Simulation summary

Compound; Space group; System; Method; Result
orthorhombic copper disulphide; Pnnm, orthorhombic; under uniaxial strain of +1.5% in the [100] direction, other dimensions fixed; DFT-PBE; "average nearest-neighbor distance 2.180 Å; minimum distance from S to its nearest neighbors 2.038 Å; longest S bond length in the first coordination shell 2.038 Å"
SrRuO3; C2/m; +2% biaxial strain in the (100) plane, other dimensions held; DFT-PBE; "average nearest-neighbor distance 2.163 Å; minimum distance from Ru to its nearest neighbors 1.978 Å; longest Ru bond length in the first coordination shell 2.023 Å"
monoclinic titanium ruthenium oxide (TiRu3O8); C2/m, monoclinic; under uniaxial strain of -3% in the [001] direction, other dimensions fixed; DFT-r2SCAN; "average nearest-neighbor distance 1.917 Å; minimum distance from O to its nearest neighbors 1.915 Å; longest O bond length in the first coordination shell 1.993 Å"
tetragonal barium zirconium hafnium oxide (Ba3ZrHf2O9); P4/mmm, tetragonal; in the unit cell of Ba3ZrTi2O9; DFT-r2SCAN; "average nearest-neighbor distance 2.201 Å; average distance from the Hf site to its 6 nearest neighbors 2.034 Å"
CrWB2; Amm2; +2.4% biaxial strain in the (100) plane, other dimensions held; DFT (LDA); "average nearest-neighbor distance 2.028 Å; minimum distance from B to its nearest neighbors 1.799 Å; longest B bond length in the first coordination shell 1.799 Å"
monoclinic nickel thiogallate; C2/m, monoclinic; under uniaxial strain of +1.5% in the [010] direction, other dimensions fixed; rev-vdW-DF2; "average nearest-neighbor distance 2.286 Å; minimum distance from S to its nearest neighbors 2.235 Å; longest S bond length in the first coordination shell 2.408 Å"
trigonal zirconium tantalum carbide (ZrTa5C6); P-3m1, trigonal; under uniaxial strain of +2% in the [11-20] direction, other dimensions fixed; DFT-r2SCAN; "average nearest-neighbor distance 2.238 Å; minimum distance from C to its nearest neighbors 2.222 Å; longest C bond length in the first coordination shell 2.343 Å"
trigonal Sn2STe3; P3m1, trigonal; in the unit cell of Mo2STe3; rev-vdW-DF2; "average nearest-neighbor distance 2.907 Å; average distance from the Sn site to its 6 nearest neighbors 2.956 Å"